First-principles data

According to B2GP-PLYP-D3(BJ)//ωB97X-D3(BJ), the gas-phase dissociation RuHF → RuH + F (remark: not checked against measurements; a ground state's spin is unsure) has a bond dissociation energy at 0 K of 4.37 eV.

According to DFT (r2SCAN), Ir (space group Fm-3m) (biaxial tension, ε$_{xx}$ = ε$_{yy}$, σ$_{zz}$ = 0, z ⊥ (100)) (remark: past the first instability in r2SCAN) has an average in-plane true stress at 8% biaxial strain of 35.4 GPa, an average in-plane true stress at 10% biaxial strain of 38.8 GPa, an average in-plane true stress at 11.2% biaxial strain of 39.5 GPa, an average in-plane true stress at 12% biaxial strain of 39.2 GPa, an average in-plane true stress at 12.5% biaxial strain of 38.3 GPa and an average in-plane true stress at 13% biaxial strain of 37.1 GPa.

At the DFT (r2SCAN) level, Mo (space group Im-3m) (in tension along [111], other stresses relaxed) (remark: past the first instability in r2SCAN) shows a lateral strain in the [1-10] direction at 22.5% elongation of -5.9 %, a lateral strain in the [1-10] direction at 25% elongation of -6.6 % and a lateral strain in the [1-10] direction at 27.5% elongation of -7.2 %.

According to HSE06 on r2SCAN geometries, an In atom (bonded to 6 O at 2.12 to 2.23 Å) in amorphous In-Ga-Zn-O (In:Ga:Zn = 4:2:3) (non-defective cell, melt-quench realization 5) (remark: such values missed their lab check, which had only other elements; a learned potential made the glass) has a ¹¹⁵In quadrupolar coupling constant C_Q of -120 MHz.

According to HSE06 (relaxed in HSE06), a substitutional nitrogen impurity (N_O) in amorphous In-Ga-Zn-O of composition In:Ga:Zn = 1:1:2 (at the oxygen position bound to zinc at 1.96, 1.97 and 2.12 Å and to indium at 2.17 Å before defect formation) (remark: a learned potential made the glass; not checked against measurements, and a related check on crystals missed; the RPA puts such levels lower in energy; one site in one model) has a (-1/+1) CTL below the CBM of 1.23 eV.

At the RPBE//rev-vdW-DF2 level, CH$_{3}$CCH adsorbate on the silicon-terminated (112) face of tetragonal-phase MoSi$_{2}$ (remark: the same calculation in rev-vdW-DF2 missed its lab check on binding energies) shows a harmonic free energy of adsorption at 10 Pa and 200 °C of 0.11 eV, a harmonic free energy of adsorption at 10 Pa and 300 °C of 0.38 eV and a harmonic free energy of adsorption at 10 Pa and 400 °C of 0.66 eV.

According to PBEsol + Boltzmann transport, TiAl3-type Ga$_{3}$Hf (remark: the same calculation in r2SCAN missed its lab check) has a λ$_{a}$ at 295 K, electron mean free path from (ρλ)_a/ρ$_{ph}$,a of 13.2 nm, a λ$_{c}$ at 295 K, electron mean free path from (ρλ)_c/ρ$_{ph}$,c of 13.5 nm, a current-weighted electron MFP along a at 295 K of 14.0 nm and a current-weighted electron MFP along c at 295 K of 14.0 nm.

According to DFT (r2SCAN), an O atom (bonded to 3 Ga; 3.03 Å from the defect) at an O vacancy (charge 0; the missing O was bonded to 1 In, 1 Ga and 2 Zn; nearest metals Zn at 1.7 Å, Ga at 1.8 Å, Zn at 2.3 Å, In at 2.4 Å and Zn at 2.9 Å) in amorphous phase of InGaZnO$_{4}$ (3 K/ps quench) (remark: such values missed their lab check; a learned potential made the glass) has a ¹⁷O quadrupole coupling constant (C_Q) of 4.59 MHz and an EFG asymmetry parameter η of 0.70.

According to ωB97M-V//ωB97X-D3(BJ), gaseous ZnMe(OH) (name: hydroxo(methyl)zinc) (remark: not checked against measurements; more diffuse functions might bind the anion more; the ion is at best metastable) has an adiabatic EA of -0.26 eV and a first VDE of the corresponding monoanion of 0.04 eV.

According to DFT (r2SCAN), an O vacancy complexed with interstitial H in ordered Hf$_{0.5}$Zr$_{0.5}$O$_{2}$ (space group Pc) (polar orthorhombic phase, alternating Hf/Zr (001) layers, charge state +1, O site coordinated by 2 Hf (2.04–2.14 Å) and 1 Zr (2.17 Å)) (remark: such values missed their lab check, which had only other elements; the H fills the vacancy) has a Zr 3d E$_{B}$(defective) − E$_{B}$(pristine) in the initial-state picture for an atom 2.3 Å from the defect centre of 0.21 eV and a Zr 3d E$_{B}$(defective) − E$_{B}$(pristine) in the initial-state picture for an atom 3.2 Å from the defect centre of 0.11 eV.

According to HSE06 on r2SCAN geometries, an O atom (bonded to 2 In and 1 Ga; to 3 In and 1 Ga without the defect; 3.28 Å from the defect) at interstitial H (charge -1; as a hydroxyl; nearest metals In at 2.7 Å, In at 2.7 Å, In at 2.9 Å, In at 3.0 Å and Ga at 3.0 Å) in amorphous In-Ga-Zn-O (In:Ga:Zn = 3:1:1) (remark: such values missed their lab check; a learned potential made the glass; metals trap two of the electrons, and in HSE06 such forms are almost never as stable as charge +1) has a ¹⁷O quadrupole coupling constant (C_Q) of 6.21 MHz.

According to LAK on r2SCAN geometries, an O atom (bonded to 2 In and 1 Ga; 3.69 Å from the defect) at interstitial H (charge -1; as H on metal; nearest metals Ga at 1.6 Å, In at 2.5 Å, Zn at 3.3 Å, Zn at 3.3 Å and In at 3.3 Å) in amorphous In-Ga-Zn-O (In:Ga:Zn = 2:2:1) (remark: such values missed their lab check; a learned potential made the glass; usually not the lowest form at this charge; the sign means little, as η is near 1) has a ¹⁷O quadrupole coupling constant (C_Q) of -4.18 MHz.

At the transition-state theory on optB88-vdW//r2SCAN+rVV10 level, the reaction O-H* + HfCp(NMe2)3 → O-Hf(C5H5)(NMe2)2* + HNMe2 (HfCp(NMe2)3 = (cyclopentadienyl)tris(dimethylamido)hafnium) at a full inhibitor layer of 1,2,4-triazole (bound by triazole + OH* → C2H2N3* + H2O; 3.4 per nm²), less one molecule per cell, on a-SiO$_{2}$ (4.1 OH/nm²) (A = 1.45 nm², P = 10 Pa) (remark: not checked against measurements; from a constrained structure, not a true saddle; one patch of a glass that a learned potential made; the slab has a lower form; with estimated vibrations) shows a log10 of the net rate per site in s⁻¹ at 150 °C, for this reaction in the absence of competing ones of 2.2, a log10 of the net rate per site in s⁻¹ at 250 °C, for this reaction in the absence of competing ones of 0.8 and a log10 of the net rate per site in s⁻¹ at 350 °C, for this reaction in the absence of competing ones of -0.1.

According to ωB97M-V//ωB97X-D3(BJ), the insertion channel of the gas-phase SiH$_{2}$ + GeCl$_{4}$ reaction leading to GeCl$_{3}$SiH$_{2}$Cl has a reaction enthalpy ΔH$_{r}$ (298 K) of -267.9 kJ mol⁻¹, a free enthalpy of reaction Δ$_{r}$G at 100 °C and 1 bar of -217.2 kJ mol⁻¹, a free enthalpy of reaction Δ$_{r}$G at 200 °C and 1 bar of -202.6 kJ mol⁻¹, a free enthalpy of reaction Δ$_{r}$G at 300 °C and 1 bar of -187.9 kJ mol⁻¹ and a free enthalpy of reaction Δ$_{r}$G at 400 °C and 1 bar of -173.3 kJ mol⁻¹.

According to ωB97M-V, the gas-phase reaction NiCl2 + H2 → NiHCl + HCl has a size of the imaginary frequency along the reaction coordinate at the transition state of 582 cm⁻¹, a H···H separation in the TS geometry for the bond undergoing cleavage of 1.362 Å, a breaking Ni-Cl bond length in the transition state of 2.421 Å, a transition-state Cl-H bond length (bond being formed) of 1.403 Å and a transition-state Ni-H bond length (bond being formed) of 1.570 Å.

At the r2SCAN-D4//PBE0-D3(BJ) level, the gas-phase reaction Ti(NHMe)4 → TiH(NHMe)3 + HN=CH2 (remark: not checked against measurements) shows a ΔrH(298 K) of 211.3 kJ mol⁻¹.